- D022 VPt3 (I4/mmm), Pd substituting for Pt (site 1 of 2), 1 in 24: r2SCAN+rVV10 energy of substitution 0.12 eV
- Cs₂MnBr₆(110) surface (Fm3̄m), 11.2 Å film: HSE06 largest atomic spin magnetic moment 3.602 μ_B
- GdFe₂ (Fd3̄m), neutral interstitial C, 24-atom cell: PBEsol DOS within ~0.4 eV of E_F 1.130 states/eV per atom, spin polarisation in the vicinity of the Fermi level -27.74 %, net spin magnetization integrated over the cell 78.3 μ_B, largest atomic spin magnetic moment 6.788 μ_B
- KLaSSe(112̄0) surface (R3m), 8.6 Å film: GAM ionization energy 4.44 eV
- Ca₃Ir₂Ga (R3̄c), Li on the Ga site, 1 in 4: MS1 DOS within ~0.4 eV of E_F 0.476 states/eV per atom
- Li₂HgSiSe₄(100) surface (I4̄2m), 8.6 Å film: r²SCAN E_surf 0.52 J/m2
- Mg₃ZnIn₂(110) surface (P4/mmm), 4.4 Å film: PBEsol work function φ 3.80 eV
- WPt₂(001) surface (Cmcm), 11.3 Å film: HSE03 calculated E_gap 0.00 eV
- In₂Al₃As₄Sb (I4̄m2), S on the As site (site 2 of 2), 1 in 12: PET-OMAD-S (machine-learned potential) energy of substitution -0.54 eV
- Y₅RuAg₄, (101)-cut slab, about 10 Å thick (on the ordered crystal's own axes), with Cu for the outermost Ag: r²SCAN work function φ 3.44 eV
- CuMnBiSe₃(100) surface (P2₁/m), 15.1 Å film: PBEsol+DMFT (remark: not the ground state) largest screened d-shell local moment in the paramagnetic phase 4.788 μ_B, largest instantaneous d-shell magnetic moment 4.811 μ_B
- PbCdSnS₃(112̄0) surface (P3m1), 6.0 Å film: HSE06 ionization energy 5.14 eV
- ScHfZnIn (P4mm): r²SCAN unit-cell edge length a 3.173 Å, length of lattice vector c 7.885 Å, ρ 8.442 g/cc, mean nearest-neighbour distance 2.928 Å, shortest interatomic distance d_min 2.856 Å
- CaIr₄Zn₈ (I4/mmm): r2SCAN+SOC DOS within ~0.4 eV of E_F 0.378 states/eV per atom
- Y₂Pt₄InAl (P3̄m1): PET-MAD-S 1.6 (machine-learned potential) K_0 123 GPa
- InSb2Se (P-1), (010) surface, 13.9 Å film: sX-LDA calculated E_gap 1.04 eV